First-principles data

Task: estimate the HISS result for C on N's site next to a vacancy of N in beta-Si3N4 [P63/m] (on the N site with 3 Si neighbours at a mean 1.73 Å and the N site with 3 Si neighbours at a mean 1.74 Å, net spin 0 μB at charge +2 and 1 μB at charge +1, in a metastable form at charge +1) (remark: one charge is never the lowest (negative U)).
Answer: mass-weighted displacement ΔQ between charge states +2 and +1 3.78 amu^½ Å and max. atomic displacement, +2/+1 0.53 Å

Q: What does r2SCAN meta-GGA give for a substitutional Ir impurity at the Ga site in β-Ga2O3 (Ga site with 6 O ligands, mean bond length 2.00 Å, net spin moment 2 μB when the charge is +2 and 1 μB when it is +1)?
A: The mass-weighted displacement ΔQ between charge states +2 and +1 is 1.31 amu^½ Å and the max. atomic displacement, +2/+1 is 0.08 Å.

Task: estimate the HISS result for a substitutional Mn impurity at the Ga site complexed with a substitutional F impurity at the N site in hexagonal GaN (total magnetization (μB): 4 for q = +2, 5 for q = +1).
Answer: mass-weighted displacement ΔQ between charge states +2 and +1 1.69 amu^½ Å and max. atomic displacement, +2/+1 0.17 Å

Task: estimate the DD-r2SCAN result for a divacancy (V2) in diamond (C) (total magnetization (μB): 1 for q = -1, 0 for q = -2) (remark: the spin is unsure; may be a broken-symmetry spin state).
Answer: mass-weighted displacement ΔQ between charge states -1 and -2 0.34 amu^½ Å and max. atomic displacement, -1/-2 0.05 Å